Computed values

Calculations on Ag (001) deposited on LaOBr (001) with r2SCAN+rVV10 (remark: this method failed a lab check: a work of adhesion's change between two substrates) yield a work of separation of 0.400 J/m², a work of adhesion (at most twice the metal's surface energy) of 0.400 J/m² and a contact angle of 134 degrees. Calculations on Ta on CdZnTe2(110) with DFT (r2SCAN) yield an interface energy of 0.938 J/m². Calculations on YSi2 (10-10) (P6/mmm) deposited on ZrO2 (100) (P42/nmc), coincidence cell 3 with r2SCAN+rVV10 (remark: this method failed a lab check: work of separation) yield a work of separation of 1.11 J/m². With HSE06 with r2SCAN's spin-orbit shift, we obtain for PtSe2 on InSe a computed lower sheet's gap of 2.39 eV and a computed upper sheet's gap of 1.74 eV. Calculations on P21/c Co2Al9(001) on I4/mmm Ba2ZnN2(110) with r2SCAN+rVV10 with HSE06 band edges (remark: this method failed a lab check: a barrier's change between two metals on one substrate) yield an electron barrier of 0.0402 eV and a hole barrier of 1.14 eV. With r2SCAN+rVV10 with HSE06 band edges, we obtain for C2/m CuNbO3(110) on P-4m2 HgCdTe2(001) [zincblende (100)] a valence offset (film less substrate) of -1.39 eV and a conduction offset (film less substrate) of 0.421 eV. Calculations on I4/mcm CuAl2(211) on C2/c Y2GeO5(20-1) with r2SCAN+rVV10 (remark: this method failed a lab check: work of separation) yield a work of separation of 1.19 J/m². With r2SCAN+rVV10, we obtain for Cr (110) deposited on LiYF4 (112) a spacing of 1.80 Å.